DFT-r2SCAN gives orthorhombic RbC3O3N7 (space group Pca21, No. 29) a ΔE_hull of 703 meV/atom, a cohesive energy of 4.63 eV atom⁻¹ and a mass density of 2.33 g/cm³.